Calculated properties

r2SCAN on r2SCAN+rVV10 geometries run on freestanding (100)-oriented HfO2 thin film 6 cation layers thick, cut from the ferroelectric orthorhombic Pca2_1 phase, dysprosium substituted for hafnium in the second cation layer, 2 Dy and 1 oxygen vacancy per 51 Å² (1×2) cell, bare surfaces, polar axis along c (remark: not checked against measurements) finished: solution energy (taking up bixbyite Dy2O3 and giving off monoclinic HfO2) = 0.539 eV per Dy, change on doping in the vacuum-level step (face near the dopants minus far face) = -0.06 eV